formula & space group & case & theory & remark & result \\
\hline
Zr$_{2}$Al$_{2}$O$_{7}$ (amorphous) & - & reaction Al-O + H2O → Al-OH + H-O of one molecule with one Al-O bond, for a representative 1.82 Å bond between the Al under attack (bound to 5 O) and the leaving-group O (bound to 1 Al and 2 Zr, at 108° and 136° to the bond) & r2SCAN+rVV10 & a learned potential made the glass; other bonds change too; the attacked bond doesn't fully break & zero-point correction to the reaction energy (from the free gas and the empty glass) 0.13 eV \\
diamond cubic Si & Fd-3m & interstitial N, charge 0, Cs symmetry, local vibrational mode: the highest of 4 & HSE06 at r2SCAN's lattice & - & harmonic wavenumber (64-site cell, one k-point) 906 cm-1 \\
Ta(CH3NCH2)(N(CH3)2) adsorbed on Si-terminated TaSi2(10-12) & - & - & rev-vdW-DF2 & this method missed its lab check & formation energy (against Ta(s), CH4(g), NH3(g) and H2(g)) 1.94 eV \\
amorphous Ta2O5 with 4.7 OH per nm² & - & tetrakis(dimethylamido)hafnium adsorbed on a full inhibitor layer of trimethoxy(propyl)silane (bound by Si(nPr)(OMe)3 + H* → SiC5H13O2* + CH4O; 1.6 per nm²), 1.27 nm² cell & transition-state theory on optB88-vdW//r2SCAN+rVV10 & not checked against measurements; one patch of a glass that a learned potential made; the slab has a lower form; with estimated vibrations & Arrhenius activation energy of molecular desorption (250 °C) 1.08 eV; log10 of the rate constant of molecular desorption in s⁻¹ (150 °C) 6.2; log10 of the rate constant of molecular desorption in s⁻¹ (250 °C) 8.7; log10 of the rate constant of molecular desorption in s⁻¹ (350 °C) 10.4 \\